Simulation summary

Calculations on rhombohedral B2GaAl2P5 (R3m) with PBEsol yield a calculated band gap of 0.59 eV.
Calculations on orthorhombic SiC3 (Imm2) with WC yield a calculated band gap of 0.50 eV.